r2SCAN+rVV10 gives C12H19BO4 (#2) an electron density of states mass of 10 m_e, an effective density of conduction states at 300 K of 8.3e+20 per cm³, a distance to the next conduction band of 0.01 eV, a hole mass of 5.3 m_e, a hole density of states mass of 7.0 m_e and an effective density of valence states at 300 K of 4.7e+20 per cm³.
DFT (r2SCAN) gives Zn4B6O12Se (#217) an electron density of states mass of 0.48 m_e, an effective density of conduction states at 300 K of 8.3e+18 per cm³, a distance to the next conduction band of 1.94 eV, a hole mass of 4.0 m_e, a hole density of states mass of 9.8 m_e and an effective density of valence states at 300 K of 7.7e+20 per cm³.
r2SCAN+rVV10 predicts that K3LaU2S6 (C2/m) has an electron density of states mass of 0.58 m_e, an effective density of conduction states at 300 K of 1.1e+19 per cm³, a distance to the next conduction band of its spin of 0.45 eV, a distance to the conduction bottom of the other spin of 0.32 eV, a hole mass of 2.5 m_e and a hole density of states mass of 6.5 m_e.
r2SCAN+rVV10 predicts that Sr2ZnSbAs (#36) has an electron density of states mass of 1.1 m_e, an effective density of conduction states at 300 K of 3e+19 per cm³, a distance to the next conduction band of 0.75 eV, a hole mass of 0.24 m_e, a hole density of states mass of 0.32 m_e and an effective density of valence states at 300 K of 4.5e+18 per cm³.